First-principles data

AlBiO6ScTi (space group R3); DFT (r2SCAN) (remark: doubtful: it includes the strain energy of another functional's geometry); ΔE_mix vs. R3 Sc2BiAlO6 and R3 Ti2BiAlO6 15.91 meV/atom